At the PBEsol ΔSCF on r2SCAN+rVV10 geometries level, a C atom (in C2H5; bonded to 2 H and C, and to Si of the surface) of reacted AlEt3 (split into C4H10Al (on O) and C2H5 (on Si)) on am-SiO2 with a surface OH concentration of 4.1 per nm² (adsorbed at an areal density of 0.69/nm²) (remark: not checked against measurements; one small patch, and a learned potential made the glass; the surface is metastable, as it has a lower form; other products may be lower) shows a C 1s CLS (ref. C bonded to 2 H, C and Al in AlEt3 gas) of 0.51 eV.